Crystal; System; Functional; Remark; Sole stable charge state within the ZnO band gap [e]
interstitial H near the interface of amorphous Al2O3 on ZnO(11-20); 0.8 Å into the ZnO from interface 1, bonded to 1 O at charge +1, bonded to 2 Zn at charge -1; TASK; "one site in one model; shallow levels aren't counted; its depth differs with its charge"; 1